{"compound": "interstitial H near the interface of amorphous SiO2 on β-Ga2O3(010)", "system": "1.6 Å into the amorphous SiO2 from interface 2, bonded to 1 O at charge +1, bonded to 1 Ga at charge -1", "method": "DFT-r2SCAN", "remark": "one site in one model; its depth differs with its charge; the same calculation in HSE06 missed its lab check", "(+1/-1) charge transition level above the VBM of β-Ga2O3 [eV]": 2.80}
{"compound": "C on O's site with added H near the interface of amorphous Al2O3 on β-Ga2O3(-201)", "system": "β-Ga2O3, d = 3.4 Å from interface 1", "method": "DFT-r2SCAN", "remark": "one site in one model; the passivant doesn't stay bonded at the defect; includes a wider rearrangement of the stack; an unsure charge correction; the same calculation in HSE06 missed its lab check", "(+5/+3) charge transition level above the VBM of β-Ga2O3 [eV]": 1.37}